[r2SCAN+rVV10] F-covered InP(110) at a coverage of 5.4 F atoms/nm², starting from the clean surface, 1.47 nm² cell (remark: a rebuilt layer, which a real surface needn't reach; this method missed its lab check on level shifts): energy of the highest occupied electronic state in the slab's upper half, with the vacuum level at zero = -5.92 eV, lowest unoccupied eigenvalue of the upper half of the slab, aligned to the vacuum level = -4.44 eV
[HSE06//r2SCAN+rVV10] otherwise bare amorphous HfO₂ slab carrying 0.8 adsorbed HCl per nm², 1.20 nm² cell (remark: one patch of a glass that a learned potential made): energy of the highest occupied electronic state in the slab's upper half, with the vacuum level at zero = -7.84 eV, lowest unoccupied eigenvalue of the upper half of the slab, aligned to the vacuum level = -2.37 eV
[r2SCAN+rVV10] otherwise bare amorphous InGaZnO₄ slab carrying 3.4 adsorbed HBr per nm², 1.16 nm² cell (remark: a rebuilt layer, which a real surface needn't reach; one patch of a glass that a learned potential made): energy of the highest occupied electronic state in the slab's upper half, with the vacuum level at zero = -7.06 eV, lowest unoccupied eigenvalue of the upper half of the slab, aligned to the vacuum level = -4.89 eV
[r2SCAN+rVV10] 2×1-reconstructed Si₀.₅Ge₀.₅(100) surface, one H per dimer atom, after 3.3 H per square nanometre are replaced by F, 1.23 nm² cell (remark: one random arrangement of the alloy; this method missed its lab check on level shifts): energy of the highest occupied electronic state in the slab's upper half, with the vacuum level at zero = -5.71 eV, lowest unoccupied eigenvalue of the upper half of the slab, aligned to the vacuum level = -4.38 eV
[HSE06//r2SCAN+rVV10] hydroxylated bixbyite In2O3(111), with 3.4 bridging OH per nm², after replacing 1.1 OH per nm² by Br, 1.78 nm² cell: energy of the highest occupied electronic state in the slab's upper half, with the vacuum level at zero = -7.16 eV, lowest unoccupied eigenvalue of the upper half of the slab, aligned to the vacuum level = -4.38 eV
[r2SCAN+rVV10] H-capped Si(100)-(2×1) dimer surface, one H per dimer atom, after F substitution of 1.7 H per square nanometre, 1.18 nm² cell (remark: this method missed its lab check on level shifts): energy of the highest occupied electronic state in the slab's upper half, with the vacuum level at zero = -5.58 eV, lowest unoccupied eigenvalue of the upper half of the slab, aligned to the vacuum level = -4.19 eV
[r2SCAN+rVV10] initially adsorbate-free β-Ga₂O₃(010) surface in a rearranged configuration, carrying adsorbed H at 14.6/nm², 1.37 nm² cell (remark: a rebuilt layer, which a real surface needn't reach): energy of the highest occupied electronic state in the slab's upper half, with the vacuum level at zero = -6.56 eV, lowest unoccupied eigenvalue of the upper half of the slab, aligned to the vacuum level = -1.90 eV
[HSE06//r2SCAN+rVV10] hydroxylated α-Al₂O₃(0001) (15.3 μ-OH nm⁻²) after F-for-OH substitution at 0.7 nm⁻², 1.37 nm² cell: energy of the highest occupied electronic state in the slab's upper half, with the vacuum level at zero = -6.65 eV, lowest unoccupied eigenvalue of the upper half of the slab, aligned to the vacuum level = -0.64 eV
[r2SCAN+rVV10] AlN(10-10), with one F on each top Al and one H on each top N, after adsorbing 2.2 HF per nm², 0.93 nm² cell (remark: a rebuilt layer, which a real surface needn't reach): energy of the highest occupied electronic state in the slab's upper half, with the vacuum level at zero = -6.39 eV, lowest unoccupied eigenvalue of the upper half of the slab, aligned to the vacuum level = -1.96 eV
[HSE06//r2SCAN+rVV10] a rearranged form of fluorinated monoclinic ZrO2(-111), with F, after replacing 3.0 O per nm² by 2 F each, 1.33 nm² cell (remark: a rebuilt layer, which a real surface needn't reach): energy of the highest occupied electronic state in the slab's upper half, with the vacuum level at zero = -10.12 eV, lowest unoccupied eigenvalue of the upper half of the slab, aligned to the vacuum level = -4.36 eV
[r2SCAN+rVV10] OH-bearing a-SiO₂ + 4.1 HF(ads)/nm² in a rearranged geometry, 1.45 nm² cell (remark: a rebuilt layer, which a real surface needn't reach; one patch of a glass that a learned potential made): energy of the highest occupied electronic state in the slab's upper half, with the vacuum level at zero = -8.32 eV, lowest unoccupied eigenvalue of the upper half of the slab, aligned to the vacuum level = -1.79 eV
[HSE06//r2SCAN+rVV10] rearranged configuration of a-Si₃N₄ with surface NH₂ and NH after HF adsorption at 3.4 molecules/nm², 1.16 nm² cell (remark: a rebuilt layer, which a real surface needn't reach; one patch of a glass that a learned potential made): energy of the highest occupied electronic state in the slab's upper half, with the vacuum level at zero = -6.23 eV, lowest unoccupied eigenvalue of the upper half of the slab, aligned to the vacuum level = -0.82 eV
[r2SCAN+rVV10] hydroxylated anatase TiO₂ (001) (4.7 terminal OH nm⁻²) loaded with 1.6 HF nm⁻², 1.28 nm² cell (remark: a rebuilt layer, which a real surface needn't reach): energy of the highest occupied electronic state in the slab's upper half, with the vacuum level at zero = -7.62 eV, lowest unoccupied eigenvalue of the upper half of the slab, aligned to the vacuum level = -4.81 eV
[HSE06//r2SCAN+rVV10] initially clean GaN(10-10) with 1.0 adsorbed HF molecules per nm², 0.99 nm² cell: energy of the highest occupied electronic state in the slab's upper half, with the vacuum level at zero = -6.78 eV, lowest unoccupied eigenvalue of the upper half of the slab, aligned to the vacuum level = -3.90 eV
[r2SCAN+rVV10] a rearranged form of fluorinated wurtzite ZnO(10-10), with F, after replacing 4.5 O per nm² by 2 F each, 1.34 nm² cell (remark: a rebuilt layer, which a real surface needn't reach): energy of the highest occupied electronic state in the slab's upper half, with the vacuum level at zero = -7.54 eV, lowest unoccupied eigenvalue of the upper half of the slab, aligned to the vacuum level = -5.47 eV
[r2SCAN+rVV10] hydroxylated bixbyite Y₂O₃(111) surface bearing 3.1 bridging OH/nm², after 1.0 OH/nm² were substituted by Cl, 1.94 nm² cell: energy of the highest occupied electronic state in the slab's upper half, with the vacuum level at zero = -5.79 eV, lowest unoccupied eigenvalue of the upper half of the slab, aligned to the vacuum level = -1.51 eV
[HSE06//r2SCAN+rVV10] initially bare Ge(100), with buckled dimers (p(2×2)), after adsorbing 1.6 N per nm², 1.28 nm² cell (remark: a rebuilt layer, which a real surface needn't reach; r2SCAN+rVV10 missed its lab check on level shifts): energy of the highest occupied electronic state in the slab's upper half, with the vacuum level at zero = -5.09 eV, lowest unoccupied eigenvalue of the upper half of the slab, aligned to the vacuum level = -4.04 eV
[HSE06//r2SCAN+rVV10] hydroxylated rutile SnO2(110), with 4.7 terminal OH and 4.7 bridging OH per nm², after replacing 4.7 OH per nm² by Cl, 1.29 nm² cell (remark: sensitive to the slab's thickness): energy of the highest occupied electronic state in the slab's upper half, with the vacuum level at zero = -7.67 eV, lowest unoccupied eigenvalue of the upper half of the slab, aligned to the vacuum level = -5.80 eV